r2SCAN shifted to the HSE06 gap predicts that InNb₃(PO₄)₆ (R3) has a direct absorption onset at α = 1 μm⁻¹ of 4.64 eV, a calculated absorption onset relative to the band gap of 0.03 eV, a direct absorption onset at α = 10 μm⁻¹ of 4.74 eV, a direct-transition absorption coefficient α(589 nm) of 0.00 per μm and a η_max of an ideal 0.5 μm thick solar cell (direct transitions only) of 0.0 %.
r2SCAN+rVV10 predicts that Sr₂CuHfSe₅ (Cmc2₁) has a resistivity–mean free path product along the worst axis of 263 ×10⁻¹⁶ Ω m².
DFT (r2SCAN) gives LaRu₄Ge₆ (I4̄2m) a La 5d projected DOS at the Fermi level (states/eV per La atom) of 0.37, a La 4f projected DOS at the Fermi level (states/eV per La atom) of 0.11, a Ru 4d projected DOS at the Fermi level (states/eV per Ru atom) of 0.63, a Ge 4s projected DOS at the Fermi level (states/eV per Ge atom) of 0.024 and a Ge 4p projected DOS at the Fermi level (states/eV per Ge atom) of 0.29.
DFT (r2SCAN) predicts that Ta5Mo3 (P4/mmm) has a compression modulus of 227 GPa.
DFT (r2SCAN) gives HfTiAs (I4/mmm) a formation energy from the elements of -0.99 eV per atom.
DFT (r2SCAN) gives Rh₂MnIn (P4/mmm) a V_zz(In) of -2.67 ×10²¹ V/m², an asymmetry parameter of the electric field gradient at In of 0.00, a size of the In NMR quadrupolar coupling C_Q of 49.9 MHz and a highest NQR transition frequency for In of 8.32 MHz.
DFT (r2SCAN) predicts that Na2PaS3 (C2/m) has an E above hull of 0.0 meV/atom, a cohesive energy per atom of 4.66 eV per atom, a mass per unit volume of 4.36 g/cm³ and a formation energy E_f calculated with spin–orbit coupling (SOC) of -1.757 eV per atom.
DFT (r2SCAN) gives La₂PtCu₄Ga₃ (P4̄m2) an imaginary part of the dielectric constant due to interband transitions at 0.5 eV of 101, an imaginary part of the dielectric constant due to interband transitions at 0.75 eV of 58, an imaginary part of the dielectric constant due to interband transitions at 1 eV of 34, an imaginary part of the dielectric constant due to interband transitions at 1.25 eV of 26, an imaginary part of the dielectric constant due to interband transitions at 1.5 eV of 18 and an imaginary part of the dielectric constant due to interband transitions at 2 eV of 15.
DFT (r2SCAN) predicts that Ta₂MnFe₃ (P6₃/mmc) has a magnitude of the Mn spin magnetic moment with spin-orbit coupling of 2.59 μB and a total spin moment (SOC included) of 2.07 μB per formula unit.
r2SCAN+rVV10 gives KLiSn2Cl6 (P1) an effective mass of holes at an angle of 17° to [101] of 1.4 m_0, an effective mass of holes at an angle of 18° to [11̄0] of 1.6 m_0 and an effective mass of holes at an angle of 7° to [111̄] of 2.4 m_0.
DFT (r2SCAN) predicts that Sr₂Cu(SeO₃)₂Cl₂ (P2₁/c) has a conduction-band effective mass of 18.00 m_0.
r2SCAN+rVV10 predicts that C6H5BrN2 (P21/c) has a formation energy from the elements of 0.00 eV per atom.